First-principles data

Within r2SCAN meta-GGA, orthorhombic BaCaZr$_{2}$O$_{6}$ (Cmcm) is found to have a mean electron mass of 0.66 m_e.

Within DFT (PBE), trigonal Sn$_{3}$Si$_{2}$C$_{3}$ (P3m1) is found to have a volume of 17.6 Å³/atom.

Within PBE+D3(BJ), trigonal In$_{3}$Ga$_{5}$Te$_{3}$Se$_{5}$ (P3m1) (+0.8% (11$\bar{2}$0) biaxial strain) is found to have a computed band gap of 0.00 eV.

trigonal Al$_{3}$AsSb$_{2}$ (P3m1) was studied in r2SCAN meta-GGA (remark: without LO-TO splitting), where its top optical phonon equals 361 cm-1.

Within DFT (PBEsol), a nanosheet of WMoS$_{2}$Te$_{2}$ (strained +1.2% along both in-plane axes) is found to have a mean electron mass of 0.45 m_e.

cubic GeHfO$_{3}$ (Pm$\bar{3}$m) was studied in WC, where its computed smallest direct gap equals 1.828 eV.

tetragonal Co$_{3}$Pd$_{2}$ (I4/mmm) (ferromagnetic (100) planes stacked antiferromagnetically) was studied in DFT (PBEsol), where its density equals 10.72 g/cm³ and its mean distance to the nearest neighbour equals 2.513 Å.

Within DFT (PBE), a nanosheet of Bi$_{2}$Se$_{2}$Te is found to have an ionization energy of 5.97 eV.